- Ir4AlGa3 in Im-3m, No. 229: PBE (remark: doubtful: it includes the strain energy of another functional's geometry) enthalpy of mixing ΔH_mix from the Pm-3m end members IrGa and IrAl 11.11 meV atom⁻¹